PBE gives the Ga2BaAs2 (010) surface (P2_1/c) (slab thickness = 5.1 Å) an electron affinity of 2.68 eV.

HSE06@PBE predicts that a Si dopant on an As site in SbAsF6 (Pm) (1/4 substitution) has a computed widest band gap in the vicinity of the Fermi level of 3.165 eV, a computed electronic gap between occupied and empty levels of 3.165 eV, a total spin magnetic moment of the cell of 1 μ_B and a maximum spin magnetic moment on a single atom of 0.349 μ_B.